Calculated properties

Within rev-vdW-DF2, subsurface interstitial S under the Ni-terminated δ-Ni2Si(100) surface (axes b < a < c, 1.9 S atoms/nm², most stable site up to 2.15 Å deep) (remark: a host atom moved far off its site) is found to have a height of S relative to the top atomic plane of the clean surface of -1.53 Å, a distance between S and the closest Ni atom of 2.20 Å, a distance between S and the closest Si atom of 2.36 Å and a net Bader charge of S of -0.69 e.